{"compound": "Ca7Hg5O6Br12", "space_group": "Pm", "method": "r²SCAN+rVV10", "calculated E_g [eV]": 2.84}
{"compound": "Rb₃Au₃As₂", "space_group": "#166", "method": "r²SCAN+rVV10", "theoretical density [g/cm³]": 7.09, "energy relative to competing phases [meV per atom]": -66, "cohesive energy of the solid [eV per atom]": 3.05}
{"compound": "Sr₈Al₁₂O₂₁Te₂", "space_group": "#6", "method": "r²SCAN", "theoretical density [g/cm³]": 3.37, "cohesive energy of the solid [eV per atom]": 5.84}
{"compound": "EuS2", "space_group": "I4/mcm", "method": "r²SCAN", "remark": "the magnetic order is undecided", "maximum local magnetic moment [Bohr magnetons]": 6.80, "magnetic polarization J [T]": 1.21, "absolute DOS spin polarization at E_F [%]": 100, "energy advantage of parallel spin alignment over the best alternative arrangement [meV per magnetic atom]": 3}
{"compound": "WI4Br2", "space_group": "C2/m", "method": "rev-vdW-DF2", "E_form [eV per atom]": -0.20}
{"compound": "TbCuTe₂", "space_group": "#156", "method": "HSE06", "remark": "4f levels left out", "calculated E_g [eV]": 1.11}
{"compound": "cubic CaZrF6", "space_group": "Fm-3m", "method": "r²SCAN", "E_form [eV per atom]": -4.11}
{"compound": "Tl₂NiSe₂", "space_group": "#55", "method": "r²SCAN+rVV10", "theoretical density [g/cm³]": 8.70, "energy relative to competing phases [meV per atom]": 7, "cohesive energy of the solid [eV per atom]": 3.40}
{"compound": "LiSrBi₂Br", "space_group": "#59", "method": "r²SCAN+rVV10", "flat-surface absorptance averaged over the solar spectrum [%]": 34, "plasmonic figure of merit −ε′/ε″ at 633 nm": 5.88, "reflectivity R(λ = 633 nm) [%]": 70, "visible light transmittance of a film 10 nm thick [%]": 82, "ΔR between polarizations at 633 nm [points]": 75}
{"compound": "AuTe2Br", "space_group": "Cmcm", "method": "PBEsol", "product λ⟨ω²⟩ of EPC constant and mean square phonon frequency [meV²]": 13, "logarithmically averaged phonon energy ħω_log [meV]": 7.8}
{"compound": "TbPd₂P₂", "space_group": "#164", "method": "r²SCAN", "volume per atom [Å^3/atom]": 17.9}
{"compound": "BiGaO₃", "space_group": "#161", "method": "r²SCAN, of the electrons alone, at long wavelengths", "index of refraction": 2.349, "birefringence magnitude": 0.066}
{"compound": "BaSiN₂", "space_group": "#64", "method": "r²SCAN", "m*_DOS,e [m0]": 2.48, "lightest principal electron mass [m0]": 0.80, "electron effective mass in the heaviest direction [m0]": 1.15, "energy separation to the next conduction band at the CBM [eV]": 0.36, "DOS effective mass m_d* for holes [m0]": 1.27, "smallest principal effective mass of holes [m0]": 0.67}
{"compound": "lithium borohydride", "space_group": "#36", "method": "PBEsol", "net magnetic moment μ [Bohr magnetons per atom]": 0.00}
{"compound": "Li3Cu2In5O10", "space_group": "R-3m", "method": "r²SCAN", "net magnetic moment μ [Bohr magnetons per atom]": 0.00}
{"compound": "3R-MoTe2", "space_group": "R3m", "method": "r²SCAN+D4", "minimum splitting between the top two valence bands near the VBM [eV]": 1.02, "smallest principal effective mass of holes [m0]": 1.29, "hole effective mass in the heaviest direction [m0]": 1.77, "energy separation to the next band at the valence band maximum [eV]": 1.14, "hole effective mass averaged in the layer plane [m0]": 1.29}